Q: What does r2SCAN+rVV10 give for Hf0.5Zr0.5O2 with the monoclinic P21/c crystal structure (coherent with the (101) plane of the polar phase at -1% biaxial strain, in its own most stable orientation, one SQS supercell (Hf16Zr16O64)) (remark: the monoclinic phase is strongly distorted)?
A: The mean Bader net atomic charge on hafnium is 2.73 e, the mean Bader net atomic charge on zirconium is 2.69 e and the mean Bader net atomic charge on oxygen is -1.36 e.

Q: What does rev-vdW-DF2 give for CH2CH adsorbed on the (100) facet of RuAl with Al as the terminating layer?
A: The adsorbate net charge from Bader charge analysis is -0.83 e, the ΔΦ_ads at an area of 1.07 nm² per adsorbate is 0.36 eV and the ω_max of the adsorbate (harmonic) is 3037 cm⁻¹.

Task: estimate the HSE06 result for the Zr_i defect in monoclinic zirconia (charge +1, spin 1/2, about C1 symmetry, nucleus: Zr with 7 O at 2.05 to 2.28 Å, 5.32 Å from the atom with the most spin) (remark: hardly checked against measurements for such a metal; much of the isotropic part may be the PAW potential's error; the isotropic part is numerically unsure by about 3 MHz; the orbital term is left out, and may be large; the isotropic part lacks core polarization).
Answer: ⁹¹Zr principal hyperfine coupling constant of smallest magnitude -5.86 MHz, zirconium-91 principal hyperfine coupling (intermediate in magnitude) -6.00 MHz and zirconium-91 principal hyperfine coupling (largest in magnitude) -7.41 MHz

Q: What does ωB97M-V/SMD//B3LYP-D4 with no outer waters give for [Cd(C6H4N3)(H2O)5]+ in aqueous media (octahedral, singlet, ligand bound by 1 ring N; ligand, in any protonation state: benzotriazole)?
A: The IAO charge on Cd is 1.57 e, the intrinsic atomic orbital charge on the benzotriazole ligand is -0.79 e, the average IAO charge per water ligand is 0.04 e and the IAO partial charge of the most positively charged hydrogen atom is 0.431 e.

Task: estimate the transition-state theory with Eckart tunneling on ωB97M-V//ωB97X-D3(BJ) result for the gas-phase reaction CoCp(CO)2 + SiCl(OSiH3)3 → CoCl(CO)2 + Si(OSiH3)3(cyclo[CHCHCHCHCH]) (second reactant: a molecular model of a chloride; surface modeled: silica) (remark: not checked against measurements; needs a change of spin, so may be far slower).
Answer: triplet-channel log₁₀[k∞(100 °C)/(cm³ molecule⁻¹ s⁻¹)] -34.6, triplet-channel log₁₀[k∞(200 °C)/(cm³ molecule⁻¹ s⁻¹)] -30.7, triplet-channel log₁₀[k∞(300 °C)/(cm³ molecule⁻¹ s⁻¹)] -28.2 and triplet-channel log₁₀[k∞(400 °C)/(cm³ molecule⁻¹ s⁻¹)] -26.3

Q: What does r²SCAN give for the Cu_Si defect in 4H-silicon carbide (2b site, CN = 4 (C), d_avg = 1.89 Å)?
A: The net atomic charge of Cu from Bader analysis, defect charge state 0 is 0.70 e, the net atomic charge of Cu from Bader analysis, defect charge state -1 is 0.68 e, the net atomic charge of Cu from Bader analysis, defect charge state -2 is 0.61 e and the net atomic charge of Cu from Bader analysis, defect charge state -3 is 0.47 e.

Q: What does rev-vdW-DF2 give for OH on the silicon-terminated PtSi(011) surface, Miller index referred to axes b < a < c?
A: The minimum adsorbate–surface O–Si distance is 1.65 Å and the oxygen–hydrogen bond length in the adsorbate is 0.97 Å.

Q: What does HSE06 give for the N_O-Vac_Al associate in α-alumina [No. 167] (charge -1, spin 1/2, about C1 symmetry, nucleus: Al with 5 O at 1.76 to 2.10 Å and 1 N at 2.01 Å, 2.01 Å from the atom with the most spin) (remark: the isotropic part lacks core polarization)?
A: The ²⁷Al principal hyperfine constant Aii (smallest in magnitude) is -18.8 MHz, the intermediate-magnitude principal component of A(²⁷Al) is -21.0 MHz and the ²⁷Al principal hyperfine constant Aii (largest in magnitude) is -21.4 MHz.

Task: estimate the r²SCAN result for wurtzite AlN with Mg on 4.17% of the cation sites and V on 2.08% of the cation sites (stress-free, one quasi-random Al45Mg2VN48 cell) (remark: the same calculation in r2SCAN+rVV10 missed its lab check).
Answer: ε∞,⊥ 4.36 and ε∞,∥ 4.60

Q: What does PBEsol + Boltzmann transport give for O* on hcp Ru(11-20), one adsorbate per cell (surface area per cell: 80 Å²) (remark: the same calculation in r2SCAN missed its lab check)?
A: The 1 − p, with p the Fuchs specularity parameter (0 for specular reflection) is 0.714, the surface-scattering contribution to the resistivity–thickness product per surface, thick-film limit, averaged over current directions is 5.52 μΩ cm nm, the Δρ·d per surface, thick-film limit, I ∥ [0001] is 2.97 μΩ cm nm, the Δρ·d per surface, thick-film limit, I ∥ [1-100] is 8.09 μΩ cm nm, the cross section for diffuse scattering per defect is 7.8 Å² and the Δ(ρt) relative to the clean surface, per defect per nm² is 0.60 μΩ cm nm.

Q: What does LAK on r2SCAN geometries give for an In atom (bonded to 6 O; 3.90 Å from the defect) at interstitial H (charge -1; as a hydroxyl; nearest metals In at 2.6 Å, In at 2.7 Å, In at 3.0 Å, In at 3.1 Å and In at 3.2 Å) in glassy In2O3 (remark: such values missed their lab check, which had only other elements; a learned potential made the glass; it may ionize in a larger cell; metals trap two of the electrons, and in HSE06 such forms are almost never as stable as charge +1; includes a lasting rearrangement of the glass)?
A: The ¹¹⁵In C_Q is 130 MHz.

Q: What does r2SCAN+SOC + Boltzmann transport with a constant relaxation time give for Zr9Ni11 [No. 87] (crystal structure from r2SCAN) (remark: the same calculation in r2SCAN missed its lab check on Hall coefficients for a constant mean free path)?
A: The ordinary RH (B ∥ a, B → 0, 295 K) is 2.53 ×10⁻¹⁰ m³/C, the low-field ordinary Hall coefficient RH at 295 K for B ∥ c is 8.11 ×10⁻¹⁰ m³/C and the ordinary Hall effect (OHE) coefficient averaged over orientations at 295 K (weak field, negative for electrons) is 4.39 ×10⁻¹⁰ m³/C.

Q: What does scalar-relativistic r2SCAN give for an isolated pair of neutral Ti and Pb atoms (lowest electronic state found, relative to the separate atoms) (remark: not checked against measurements)?
A: The interatomic potential at 0.3 Å is 10103.9 eV, the interatomic potential at 0.35 Å is 6765.6 eV, the interatomic potential at 0.4 Å is 4638.2 eV, the interatomic potential at 0.45 Å is 3281.2 eV, the interatomic potential at 0.5 Å is 2391.9 eV and the interatomic potential at 0.6 Å is 1337.5 eV.

Task: estimate the HSE06 result for nitrogen vacancy near the Si3N4/Si(001) interface (Δz = 0.5 Å into Si from interface 2, site with coordination 3 (all Si)) (remark: one site in one model; shallow levels aren't counted).
Answer: most stable defect charge state with the Fermi energy at the top of the silicon valence band 1 e and stable charge state with the Fermi level at the conduction band minimum of Si -1 e

Task: estimate the HSE06 on r2SCAN geometries result for an O atom (bonded to 3 Ga at 1.86 to 1.89 Å) in non-crystalline Ga-Zn oxide of metal composition Ga:Zn = 1:1 (non-defective cell, melt-quench realization 1) (remark: such values missed their lab check; a learned potential made the glass).
Answer: NQCC C_Q for ¹⁷O 5.64 MHz

Task: estimate the HSE06 on r2SCAN+rVV10 geometries result for planar-constrained hexagonal h-ZnO with 33.3% of the cations replaced by Mg (0% biaxial strain relative to the wurtzite phase's (0001) plane, one Zn32Mg16O48 SQS cell) (remark: this method missed its lab check).
Answer: calculated band gap (counting any defect levels) 3.8 eV

Q: What does HSE06 give for the Vac_Si defect in hafnon (hafnium silicate) (charge -1, spin 1/2, about C1 symmetry, nucleus: Hf with 8 O at 2.08 to 2.26 Å, 3.08 Å from the atom with the most spin) (remark: the isotropic part lacks core polarization)?
A: The Hf-177 isotropic HFCC is -4.60 MHz and the axial part (A∥ − A_iso)/2 of the ¹⁷⁷Hf hyperfine tensor is 0.53 MHz.

Q: What does RPBE//rev-vdW-DF2 give for CoCp2 adsorbed on Co(0001) (remark: the same calculation in rev-vdW-DF2 missed its lab check)?
A: The adsorbate binding energy (negative = attractive) is -0.13 eV and the formation energy (reference species: Co(s), CH4(g), H2(g)) is 13.45 eV.

Q: What does CCSD(T)//ωB97X-D3(BJ) give for gaseous Si(vinyl)F3 (name: trifluoro(vinyl)silane) (remark: not checked against measurements; the ion is at best metastable)?
A: The negative-ion vertical detachment energy is 0.21 eV.

Q: What does PBEsol give for the band of the wag of NH2 bonded to Hf and Si (one mode per cell) at the reacting site after the step N-H* + Hf(NEtMe)4 → N-Hf(NEtMe)3* + HNEtMe on alpha-cristobalite SiO2 (101) surface carrying 4.9 × 10¹⁴ NH2/cm² (cell area 1.6 nm²) (remark: not checked against measurements; one of several forms of this termination; the product may have lower forms)?
A: The absolute IR intensity A per cell (E-field perpendicular to the surface) is 22 km/mol.

Q: What does ωB97M-V//ωB97X-D3(BJ) give for the gas-phase dissociation SnMe3(NMe2) → SnMe2(NMe2) + CH3 (remark: not checked against measurements)?
A: The bond dissociation energy at 0 K is 2.83 eV.

Task: estimate the ωB97M(2) with measured sublimation enthalpies and rev-vdW-DF2's formation energy of the solid result for the reaction Ni(CO)4(g) + Al(CH3)3(g) → NiAl(s) + 3/2 C2H6(g) + 4 CO(g) (remark: the same calculation in ωB97M-V missed its lab check).
Answer: enthalpy of reaction at 298 K 2.00 eV

Task: estimate the scalar-relativistic r2SCAN result for the isolated neutral W–Au diatomic system (lowest-lying state found, unrestricted orbitals).
Answer: expectation value of S² at a separation of 0.45 Å 0.75, expectation value of S² at a separation of 0.5 Å 3.76, expectation value of S² at a separation of 0.6 Å 3.76, expectation value of S² at a separation of 0.7 Å 8.76, expectation value of S² at a separation of 0.8 Å 8.76 and expectation value of S² at a separation of 0.9 Å 8.76

Task: estimate the r2SCAN+rVV10 result for the reaction Si-CH3 + H2O → Si-OH + CH4 of one molecule with one Si-CH3 bond in porous organosilicate glass (SiCOH) with two methyl groups to three Si (modelled as Si27C18O45H54) (at one 1.84 Å bond picked as typical, with the attacked Si bonded to 3 O and 1 C, and the leaving C to 3 H and 1 Si at angles of 111°, 111° and 111° to the bond, before the molecule comes) (remark: the glass is a bond-switching model).
Answer: q_Bader(attacked Si) 3.15 e and Bader charge on the leaving C atom -0.76 e